First-principles data

When Pt4SnGe (C2/c) is calculated with r²SCAN, the electrons per atom (filled shells, Ge 4s) is 1.4, the band centre from the Fermi level (filled shells, Ge 4s) is -10.54 eV, the electrons per atom (filled shells, Ge 4p) is 2.8 and the band centre from the Fermi level (filled shells, Ge 4p) is -5.37 eV.
When the scandium tin telluride ScSnTe (P4/nmm, No. 129) is calculated with r2SCAN+rVV10, the volume is 24.9 Å³ per atom.
When the rubidium silver titanium fluoride RbAg$_2$TiF$_8$ (P$\bar{1}$, No. 2) is calculated with r²SCAN, the other spins edge below the valence band top is 0.24 eV and the other spins edge above the conduction band bottom is 2.27 eV.
When La$_8$Te$_4$SeS$_3$ (R$\bar{3}$m, No. 166) is calculated with r2SCAN+rVV10, the calculated band gap with spin-orbit coupling is 0.00 eV.
We ran r²SCAN on the Hf-Zn-Ga compound Hf$_6$ZnGa (P4/mmm, No. 123) and found that its states at the Fermi level per eV per atom of its element (Hf 5d) is 0.97, its states at the Fermi level per eV per atom of its element (Zn 3d) is 0.019, its states at the Fermi level per eV per atom of its element (Ga 4s) is 0.015 and its states at the Fermi level per eV per atom of its element (Ga 4p) is 0.17.
When the Co-Pt-Cu compound CoPt$_9$Cu$_2$ (P4/mmm, No. 123) is calculated with r²SCAN, the mean Bader charge (Co) is 0.81 e, the mean Bader charge (Pt) is -0.20 e and the mean Bader charge (Cu) is 0.50 e.
When the Ba-Rh-Pt-Bi compound BaRhPtBi$_2$ (P2$_1$/m, No. 11) is calculated with r2SCAN+rVV10, the interband ε2 (0.5 eV) is 42, the interband ε2 (0.75 eV) is 42, the interband ε2 (1 eV) is 37, the interband ε2 (1.25 eV) is 27, the interband ε2 (1.5 eV) is 20 and the interband ε2 (2 eV) is 12.
When SrMg3Ir (Pm-3m) is calculated with r²SCAN, the mean Bader basin volume (Sr) is 24.0 Å³, the mean Bader basin volume (Mg) is 11.3 Å³ and the mean Bader basin volume (Ir) is 71.7 Å³.
When ScMn6In6 (Immm) is calculated with r²SCAN, the mean Bader basin volume (Sc) is 13.7 Å³, the mean Bader basin volume (Mn) is 15.3 Å³ and the mean Bader basin volume (In) is 24.6 Å³.
When the calcium cadmium oxide Ca$_5$CdO$_6$ (C2/m, No. 12) is calculated with r²SCAN, the hole mass (at 3° from [10−1]) is 1.8 m_e, the hole mass (at 3° from [101]) is 4.4 m_e and the hole mass (along b) is 4.8 m_e.
When the La-Cu-In compound LaCu$_2$In$_2$ (I4/mmm, No. 139) is calculated with r²SCAN, the elastic constant (C11) is 126 GPa, the elastic constant (C12) is 43.7 GPa, the elastic constant (C13) is 67.6 GPa, the elastic constant (C33) is 113 GPa, the elastic constant (C44) is 45.0 GPa and the elastic constant (C66) is 32.9 GPa.
When the Ni-Pt-Au compound NiPtAu (I4mm, No. 107) is calculated with r²SCAN, the interband ε2 (3 eV) is 11 and the interband ε2 (5 eV) is 5.8.
When the thallium actinium iodide TlAcI$_4$ (C2/m, No. 12) is calculated with r2SCAN+rVV10, the electron effective mass is 0.82 electron masses.
We ran r²SCAN on CsCl-type MnRh and found that its interband ε2 (3 eV) is 17 and its interband ε2 (5 eV) is 8.3.
When the Ti-Rh-Ga compound Ti$_6$RhGa$_5$ (Immm, No. 71) is calculated with r²SCAN, the formation energy is -0.57 eV per atom.
We ran r2SCAN+U on Co$_6$(P$_3$O$_{10}$)(P$_2$O$_7$)$_2$ (P2$_1$/m, No. 11) and found that its electrons per atom (filled shells, Co 3d) is 7.1, its band centre from the Fermi level (filled shells, Co 3d) is -2.94 eV, its electrons per atom (filled shells, P 3p) is 1.1, its band centre from the Fermi level (filled shells, P 3p) is -6.29 eV, its electrons per atom (filled shells, O 2p) is 5.1 and its band centre from the Fermi level (filled shells, O 2p) is -3.87 eV.